{"compound": "monoclinic V3GdO6", "space_group": "C2/m", "method": "r2SCAN meta-GGA", "shear modulus [GPa]": 74, "Young's modulus [GPa]": 189}
{"compound": "rhombohedral CdTl2O2", "space_group": "R-3m", "method": "DD-r2SCANH with spin-orbit coupling", "excess of the least direct gap over the band gap by DD-r2SCANH [eV]": 0.86}
{"compound": "monoclinic Cu2AgO4", "space_group": "C2/m", "method": "r2SCAN meta-GGA", "shear modulus [GPa]": 30, "Young's modulus [GPa]": 82}
{"compound": "hexagonal Ta4CaO11", "space_group": "P6_322", "method": "r2SCAN meta-GGA", "density [g/cm³]": 7.58, "cohesive energy [eV/atom]": 7.29, "measured": "density 7.58 g/cm³ (directly measured density)"}
{"compound": "MgHg3S4", "space_group": "P-43m", "method": "r2SCAN+rVV10", "formation energy [eV/atom]": -0.55}
{"compound": "HgC8F15", "space_group": "P-1", "method": "HSE06 hybrid DFT", "calculated band gap with spin-orbit coupling [eV]": 5.17}
{"compound": "tetragonal SnPtRb2Se4", "space_group": "I4/mcm", "method": "the study of doping limits (r2SCAN+rVV10, against HSE06's band edges)", "p-type doping limit above the valence-band top [eV]": -0.73, "n-type doping limit below the conduction-band bottom [eV]": 0.90, "higher doping limit [eV]": 0.90}
{"compound": "triclinic Nb4TiS4", "space_group": "P-1", "method": "r2SCAN meta-GGA", "volume [Å³/atom]": 17.1}